harmonic transition-state theory on rev-vdW-DF2 predicts that the reaction Ir(MeCp)(chd)* → Ir(MeCp)* + chd* on Ir(211) precovered with 7.7 O per nm² (1.82 nm² cell, chd: 1,3-cyclohexadiene) (remark: this method missed its lab check on clean surfaces' barriers; an adsorbate's ring lies on the surface, and has nearly left its metal; an adsorbed state may be short-lived; the barrier may be far too high, as the path may not begin at the reactant's lowest pose; DFT didn't follow the whole path; may be too fast, as any rise to the separated fragments isn't counted) has a log10(k$_{f}$/s⁻¹) at 200 °C of 3.6, a log10(k$_{f}$/s⁻¹) at 300 °C of 5.5 and a log10(k$_{f}$/s⁻¹) at 400 °C of 6.8.

HSE06-D3(BJ)//r²SCAN+rVV10 predicts that the etch step (*C)3Si• + CH2F2(g) → (*C)3SiF + CH2F(g) (the dangling bond taking F from CH2F2) on SiC (4H polytype, (0001) surface, each top Si singly H-terminated) (cell area 0.98 nm²) (remark: not checked against measurements; on the hexagonally stacked one of this polytype's two terraces) has an energy change on adsorption of the intact reactant (negative if bound) of -0.14 eV, an overall reaction energy (isolated reactants to isolated products) of -1.36 eV, a ΔE (separated reactants → adsorbed products) of -1.52 eV and an energy required to desorb the volatile reaction product of 0.16 eV.

PBE0-D3(BJ)//ωB97X-D3(BJ) gives the gas-phase abstraction Rh(MeCp)(chd) + NH2 → Rh(cyclo[C(CH2)CHCHCHCH])(chd) + NH3 (chd: 1,3-cyclohexadiene) (remark: the same calculation in ωB97M-V missed its lab check on activation energies) an enthalpy of activation at 298 K (doublet pathway, from separated reactants) of 6.6 kJ/mol.

DD-r²SCAN gives Zr incorporated on the Al sublattice ($\mathrm{Zr_{Al}}$) in α-Al$_{2}$O$_{3}$ (space group R$\bar{3}$c) (net magnetization 0 μB (q = +1), 1 μB (q = 0)) (remark: such values missed their lab check) a vertical emission energy for radiative electron capture at charge state +1 of 1.78 eV, a vertical optical ionization energy, electron to the conduction band, initial charge state 0 of 4.25 eV, a vertical luminescence energy for valence-band hole capture, initial defect charge 0 of 5.90 eV and a vertical photoionisation energy for hole release from charge state +1 of 8.37 eV.

DFT (PBEsol) predicts that the band of the Si-O stretch of OH bonded to Hf and Si (mixed with the bend of OH bonded to Si; motion of the slab's own bonds; 2 modes per cell) at the reacting site after the step O-HfCl3* + H2 → O-HfHCl2* + HCl (earlier: HfCl4 binds at O-H and loses Cl as HCl) on Q³ α-cristobalite SiO$_{2}$(101) surface (4.9 SiOH nm⁻²) (1.6 nm² surface cell) (remark: not checked against measurements; the product may have lower forms; less sure, as it couples to atoms that were held; rough, from few k-points) has an in-plane IR intensity per cell (x + y) of 750 km/mol.

r²SCAN+rVV10//rev-vdW-DF2 predicts that the decomposition of adsorbed SiH$_{2}$I$_{2}$ to adsorbed SiH$_{2}$I and adsorbed I on silicon-terminated Mo$_{3}$Si(110) with 8.9 preadsorbed silicon atoms per square nanometer (supercell area of 1.35 nm²) (remark: the same calculation in rev-vdW-DF2 missed its lab check on clean surfaces' barriers; DFT didn't follow the whole path) has a forward barrier E$_{a}$,fwd, referenced to the adsorbed reactant of 0.32 eV, a reverse activation barrier from the separately adsorbed products of 1.54 eV and a transition-state energy referenced to the vapor-phase reactant of -0.33 eV.

HISS predicts that F on O's site in amorphous In-Zn oxide (In:Zn = 1:1) (at an O site originally bonded to Zn at 1.95 Å, In at 2.07 Å, Zn at 2.08 Å, In at 2.14 Å) (remark: a learned potential made the glass; not checked against measurements; one site in one model) has a Fermi level, counted upwards from the conduction band minimum, at which the ion takes two electrons and parts into a neutral O vacancy and a distant ion (charge +1) of 0.32 eV.

rev-vdW-DF2 predicts that H in place of one Mo atom 1.4 Å below the Mo(100) surface (H sits at the side of the vacancy, whose formation is included) (remark: metastable, as a structure with a displaced host atom lies over 1 eV lower) has a z(H) − z(top atoms of clean surface) of 0.83 Å, a deviation of the hydrogen atom from the regular lattice position of 2.35 Å, a d$_{min}$(H–Mo) of 1.98 Å, a q$_{Bader}$(H) of -0.43 e and a maximum displacement of the host atoms of 1.07 Å.

transition-state theory on PBEsol with r²SCAN+rVV10's prefactor gives a single Zn adatom on Al(111) (remark: the same calculation in r2SCAN+rVV10 missed its lab check on barriers; only a scale, as the barrier is under 3 kT) a rate constant k$_{hop}$(25 °C) per path, easiest direction of 1.9e+11 s⁻¹, a rate constant k$_{hop}$(100 °C) per path, easiest direction of 2.9e+11 s⁻¹, a rate constant k$_{hop}$(250 °C) per path, easiest direction of 4.7e+11 s⁻¹ and a rate constant k$_{hop}$(400 °C) per path, easiest direction of 6.2e+11 s⁻¹.

HISS predicts that a Si dangling bond (backed by two Si and one O) with added F near the interface of HfO2/SiO2 on Si(001) (model 2) (0.6 Å below the upper SiO$_{2}$/Si(001) interface (interface 1), in the Si) (remark: one site in one model; the site was built around H, so may be tight; a lower structure may be missing; not checked against measurements) has a reaction energy ΔE for passivation with a reservoir of F$_{2}$ molecules (Fermi level in the middle of the silicon band gap, negative when exothermic) of -5.70 eV and a defect passivation energy with HF as the reactant and 1/2 H$_{2}$ as the byproduct (Fermi energy at the center of the silicon bandgap, negative if exothermic) of -2.66 eV.

PBEsol ΔSCF on r²SCAN+rVV10 geometries predicts that an F atom (in F4W; bonded to W, and to Hf of the surface; F-W 2.02 Å, F-surface Hf 2.17 Å) of the adsorbed product of the step WF5* → WF4* + F* (earlier: WF6 dissociates at its bond to F) on bare monoclinic HfO2(-111) (coverage 0.76 per nm²) (remark: its lab check passed, but had no case like this; the product may have lower forms) has a F 1s BE (vs. E$_{vac}$ of the adsorbate-free surface, one-point calibration to experiment) of 690.86 eV.

r²SCAN ΔSCF gives a Ti atom (bonded to 3 O at 2.04 to 2.20 Å and 3 N at 2.07 to 2.14 Å; bonded to the added O; in the electrode's outer plane that the polarization points away from) at interstitial O (1.5 Å into the orthorhombic Hf0.5Zr0.5O2 from the electrode's outer plane that the polarization points away from) in a stack of o-Hf$_{0.5}$Zr$_{0.5}$O$_{2}$ layer with TiN(111) contacts on both sides and a surplus of 5.6 O atoms per nm² (remark: atoms' shifts narrowly missed their lab check; one small model of the interface; the oxide has a head-to-head domain wall; includes a wider rearrangement of the stack; atoms move off their sites) a Ti 2p core-level shift (CLS) referenced to the same atom in the defect-free cell of 0.08 eV.

HSE06 hybrid DFT gives an O vacancy with added 2 F near the interface of amorphous HfO2 on amorphous SiO2 (1.5 Å into the amorphous SiO2 from interface 1) (remark: one site in one model; shallow levels aren't counted) a stable charge state across the a-HfO$_{2}$ band gap of 0.00 e.

r2SCAN meta-GGA gives oxygen vacancy near the a-La$_{2}$O$_{3}$/a-HfO$_{2}$ interface (interface 1, depth 1.3 Å into a-HfO$_{2}$, CN(Hf) = 3, CN(La) = 1) (remark: one site in one model; a metastable level in HSE06; the glass itself may hold the carrier; a nearby site is lower; a lower state of another sort isn't counted; includes a wider rearrangement of the stack; the same calculation in HSE06 missed its lab check) a thermodynamic transition level ε(+1/0) relative to the valence band maximum of amorphous La$_{2}$O$_{3}$ of 2.75 eV.

RPBE//r²SCAN+rVV10 gives the ligand transfer O* + Hacnac → O-H* + acnac* (acnac = 4-iminopent-2-en-2-olate), which hands acnac to a top Sn atom (originally bonded to 5 O) on bare rutile SnO2(110) (1.29 nm² cell) (remark: not checked against measurements; sensitive to the slab's thickness) an energy of adsorption before the reaction step (negative if bound) of -0.64 eV and an E(product) − E(separated reactants) of -0.81 eV.

RPBE predicts that Co transport along the coincidence interface of Cu(111) with β-Si$_{3}$N$_{4}$(0001) (9:1 coincidence cell, rotation angle 0°, Si$_{3}$N$_{4}$ strained by -0.3% and -0.3%) (remark: the same calculation in r2SCAN missed its lab check; an idealized interface) has a segregation energy relative to the most stable site in bulk Cu (negative = favourable) of -0.34 eV.

r2SCAN meta-GGA predicts that helium trapped by the ruthenium vacancy in RuSi (space group Pm$\bar{3}$m) (He coordinated by 8 Si and 6 Ru) (remark: not checked against measurements) has a vacancy trapping energy of interstitial helium neglecting zero-point energy (positive when trapping is favorable) of 4.33 eV and an interstitial He–vacancy binding energy including zero-point energy (positive = attractive) of 4.34 eV.

RPBE on rescaled rev-vdW-DF2 geometries predicts that Ti on one Si site 0.3 Å below the Si-terminated C49-TiSi$_{2}$(021) surface (lattice parameters a < c < b) (remark: the same calculation in rev-vdW-DF2 missed its lab check on pure metals; the real surface would probably be partly covered by its own adatoms) has an energy to replace one silicon atom with titanium using the elemental solids as reservoirs of 0.67 eV and an energy change on moving the impurity to this site from an equivalent site 5.1 Å below the surface of -0.53 eV.

HSE06 hybrid DFT gives a Li–Pt defect pair ($\mathrm{Li_{i}}$–$\mathrm{Pt_{Si}}$) in Si (charge 0, spin 1/2, about C1 symmetry, nucleus: Si with 4 Si at 2.34 to 2.36 Å, 3.81 Å from the atom with the most spin) (remark: the ground state is unsure) a Voronoi spin population of the atom of 0.032 electrons, a local s-channel spin population (PAW-sphere projection) of 0.003 electrons, a p contribution to the site's PAW-sphere spin magnetisation of 0.012 electrons and a N$_{d}$↑ − N$_{d}$↓ in the atom's PAW sphere of 0.001 electrons.

r²SCAN+rVV10 predicts that an isolated slab with 5 metal-atom layers built from bulk ferroelectric Pca21 Hf$_{0.5}$Zr$_{0.5}$O$_{2}$ in the (111) orientation (P along c, Hf and Zr ordered on alternate planes, 4 NH substituted for as many O per 45 Å² on each face) (remark: not checked against measurements; sensitive to the arrangement of H; the k-mesh can miss a band edge) has an ionisation energy E$_{I}$ on the P+ side of 3.96 eV, an electron affinity E$_{vac}$ − E$_{C}$ on the side with negative bound polarization charge of 2.33 eV and a calculated E$_{g}$ (counting any surface states) of 2.94 eV.

r²SCAN+rVV10 predicts that V single atom on pristine 1T-phase TiS$_{2}$ monolayer, free-standing (at the saddle point for penetration through the sheet) (remark: the spin state depends on the k-mesh) has a local magnetic moment on the V atom from Hirshfeld partitioning of 0.68 Bohr magnetons and a total magnetic moment of 0.13 Bohr magnetons.

LAK on r²SCAN geometries gives an O atom (bonded to 1 In, 1 Ga and 1 Zn at 1.84 to 2.10 Å) in a-InGaZnO (In:Ga:Zn = 1:2:1) (pristine structure from quench run 8) (remark: such values missed their lab check; a learned potential made the glass) a ¹⁷O quadrupolar coupling constant C_Q of 4.50 MHz.

HSE06 on r²SCAN geometries gives an In atom (neighbours O at 2.13, 2.13, 2.13, 2.14, 2.25 and 2.35 Å; nearest metal Ga at 3.15 Å; 4.86 Å from the defect) at an O vacancy holding one H (charge 0; as H on metal; the missing O was bonded to 1 In and 2 Ga; nearest metals Ga at 1.7 Å, In at 1.9 Å, Ga at 2.3 Å, Ga at 3.3 Å and In at 3.4 Å) in amorphous In-Ga-O with In:Ga = 1:5 (remark: a learned potential made the glass; this form is never the stable one in HSE06) a l = 0 component of the spin population in the atom's PAW augmentation sphere of 0.003 electrons, a p spin population ρ$_{p}$ inside the atom's PAW sphere of 0.002 electrons and an atomic d spin population ρ$_{d}$ within the PAW radius of 0.001 electrons.

r2SCAN meta-GGA predicts that an O atom (bonded to 2 Ga and 1 Zn; 2.94 Å from the defect) at an O vacancy (charge 0; the missing O was bonded to 2 Ga and 1 Zn; nearest metals Ga at 1.2 Å, Ga at 1.5 Å, Zn at 2.7 Å, Ga at 3.5 Å and Zn at 3.6 Å) in amorphous Ga-Zn oxide (Ga:Zn = 2:1) (remark: not checked against measurements; a learned potential made the glass; includes a lasting rearrangement of the glass; with the core hole its sign may differ) has an O 1s binding energy shift in the initial-state approximation, relative to the O mean in the pristine film of -0.06 eV and an initial-state contribution to the O 1s binding energy shift, referenced to the same atom with no defect present of -0.09 eV.